Ru$_2$Se$_3$S in P2$_1$, no. 4 by hybrid DFT (HSE06) -> calculated E$_g$^dir 1.73 eV, calculated band gap with SOC 1.49 eV, density ρ 7.80 g/cm^3, decomposition energy ΔE$_d$ (compound minus competing phases) 24 meV per atom
Pb8Ti15TcO39N in Cm by r²SCANh -> calculated band gap with SOC 2.16 eV, density ρ 5.91 g/cm^3, decomposition energy ΔE$_d$ (compound minus competing phases) 52 meV per atom
LiCd$_8$Be$_6$AlTe$_{16}$ in P$\bar{4}$, no. 81, Sb$_\text{Te}$ center by the study of a defect (r²SCAN+rVV10, along one configuration coordinate) -> RT width of the acceptor PL band 0.27 eV, defect Huang-Rhys factor S 9.4
VMo$_7$PdAu$_3$ in P2/m, no. 10 by DFT (r2SCAN) -> density ρ 12.41 g/cm^3, decomposition energy ΔE$_d$ (compound minus competing phases) 53 meV per atom, cohesive energy 4.89 eV atom⁻¹, DOS at the Fermi level 0.51 per eV per atom
BiScO$_4$ in P$\bar{1}$, no. 2 by r²SCAN+rVV10 -> incompressibility 160 GPa
Zr$_3$TaN$_4$ in R$\bar{3}$m, no. 166 by DFT (r2SCAN) -> V/N 12 Å3/atom
Ba5Ta24SiO66 in P1 by DFT (r2SCAN) -> net magnetization 0.0 μB/atom
TiP2 in C2/m by DFT (r2SCAN) -> V/N 15 Å3/atom
Ti$_3$MoN$_4$ in I$\bar{4}$3m, no. 217 by DFT (r2SCAN) -> calculated E$_g$^dir 0.35 eV
La$_4$Be$_{61}$Si$_6$ in P321, no. 150 by DFT (r2SCAN) -> incompressibility 109 GPa
Ga$_2$MoO$_6$ in Pbcn, no. 60 by DFT (r2SCAN) -> density ρ 6.01 g/cm^3, decomposition energy ΔE$_d$ (compound minus competing phases) 55 meV per atom, cohesive energy 5.18 eV atom⁻¹
Sr$_3$CaSe$_4$ in Cmmm, no. 65 by r²SCAN+rVV10 -> net magnetization 0.0 μB/atom
Cu$_2$Al$_2$O$_5$ in Pna2$_1$, no. 33 by r²SCAN+U -> calculated E$_g$^dir 1.84 eV
CaRe9Ru50 in P-62m by DFT-PBEsol -> density ρ 13.76 g/cm^3, decomposition energy ΔE$_d$ (compound minus competing phases) 49 meV per atom, DOS at the Fermi level 0.66 per eV per atom
Gd$_{12}$Mg$_3$Al$_{10}$Si$_6$O$_{48}$ in P1, no. 1 by DFT (r2SCAN) -> shear modulus 86 GPa, elastic modulus 219 GPa
KAu$_3$Pb$_6$ in P2$_1$/m, no. 11 by DFT (r2SCAN) -> density ρ 11.06 g/cm^3, decomposition energy ΔE$_d$ (compound minus competing phases) 2 meV per atom, cohesive energy 2.96 eV atom⁻¹, DOS at the Fermi level 0.34 per eV per atom
MoB (molybdenum monoboride) in Pnma, no. 62, H$_\text{i}$ center by DFT (r2SCAN) -> change in total cell magnetisation on addition of one hydrogen atom 0.00 μB
hexagonal manganese antimonide by DFT (r2SCAN) -> net magnetization 1.9 μB/atom; vs experiment: saturation moment per atom = 1.76 μB (NiAs type)
Ti$_2$VO$_5$(110) surface in Cmcm, no. 63 by DFT (r2SCAN) -> ionisation energy 3.7 eV
CaGaAlSi in P-3m1 by DFT-PBEsol -> enthalpy of formation -0.4 eV atom⁻¹
Ce$_3$Sc$_4$N$_8$ in R$\bar{3}$m, no. 166 by DFT (r2SCAN) -> calculated E$_g$^dir 0.80 eV
CaCdPd2Sn4O12 in Pmmm by r²SCAN+rVV10 -> V/N 12 Å3/atom
B$_4$O$_3$N$_2$ in Cm, no. 8 by DFT (r2SCAN) -> calculated band gap 4.8 eV
Sr$_{23}$ThPoTe$_7$O$_{48}$ in P$\bar{1}$, no. 2 by r²SCANh -> V/N 15 Å3/atom